Crystal; Symmetry; System; Functional; Remark; Result
ZrPtPd₄; No. 216; -; SevenNet-l3i5 (machine-learned potential); -; volume 17 Å³ per atom
ZrTaW₂C₄(010) surface; No. 11; 7.8 Å thin film; r2SCAN+D3(BJ)+SOC; -; calculated band gap 0.0 eV
YGeS; No. 139; -; HISS; -; density of states within about 0.2 eV of the Fermi level 0.265 states/eV per atom
Ni₅PbAs; No. 123; -; SevenNet-0 (machine-learned potential); -; volume 14 Å³ per atom
ZnO; P3m1; Al substituting for Zn (site 6 of 6), 1 in 18; r2SCAN; -; "lattice constant a 3.228 Å; lattice constant c 15.70 Å; mean distance from the doped site to its 4 nearest neighbours 1.795 Å; change in volume per atom -0.023 %"
In₃Ag₅; No. 38; -; LDA; -; "density of states within about 0.4 eV of the Fermi level 0.254 states/eV per atom; energy of mixing from Ag and In in the P63/mmc structure -62.09 meV/atom"
SrAu₃(112̄0) surface; No. 166; 11.7 Å thin film; HISS; -; work function 4.0 eV
Pb₄Se₃Te; No. 65; neutral Se vacancy (site 2 of 2), 32-atom supercell, elemental reference states; HSE06; doubtful: it includes the strain energy of another functional's geometry; formation energy 2.5 eV